DFT results

compound & symmetry & system & theory & result \\
\hline
CaMg2S3 & Immm, No. 71 & (010) facet, 10.8 Å film & DFT-LDA & electron affinity (EA) 2.46 eV \\
Mg2ZnO3 & Cmc2_1, No. 36 & (100) facet, 9.8 Å film & HLE17 & valence band maximum below the vacuum level 6.92 eV \\